First-principles data

With r²SCAN, we obtain for a (010) slab of NaSrFe<sub>4</sub>As<sub>4</sub> [Cmmm, no. 65] a workfunction of 1.96 eV. With PBEsol, we obtain for the (170) surface of Mg3RhSn [Cmcm] a workfunction of 3.74 eV. Calculations on a (101) slab of ZrTi<sub>2</sub>Ga<sub>5</sub> [I4/mmm, no. 139] with r²SCAN yield a workfunction of 4.29 eV. Calculations on a (011) slab of KCdGe [P2<sub>1</sub>/c, no. 14] with r²SCAN yield a workfunction of 1.89 eV. With r²SCAN, we obtain for the (10-17) surface of ThSc2Fe9 [R-3m] a workfunction of 3.83 eV. Calculations on a (111) slab of ScPdAg<sub>2</sub> [I4/mmm, no. 139] with r²SCAN yield a workfunction of 4.06 eV. With RPBE, we obtain for a (100) slab of BiNiSe [P2<sub>1</sub>3, no. 198] (treated as non-magnetic) a workfunction of 4.23 eV. Calculations on the (111) surface of Cr3Ni7 [C2/m] with r²SCAN yield a workfunction of 4.01 eV. With r²SCAN, we obtain for a (310) slab of Ru<sub>2</sub>O<sub>5</sub> [C2/c, no. 15] a workfunction of 6.65 eV. Calculations on a (100) slab of Ta<sub>8</sub>W [I4/mmm, no. 139] with PBEsol yield a workfunction of 3.91 eV. With r²SCAN, we obtain for a (010) slab of SrPtIn<sub>4</sub> [Cmcm, no. 63] a workfunction of 4.05 eV. Calculations on a (010) slab of Co<sub>2</sub>Ge (dicobalt germanide) [Pnma, no. 62] (treated as non-magnetic) with r²SCAN yield a workfunction of 4.80 eV.